When Ga<sub>3</sub>InSSe<sub>3</sub> [P3m1, #156] (at p = 4.5 GPa) is calculated with r²SCAN+D3(BJ), the volumetric strain is -10.01 %.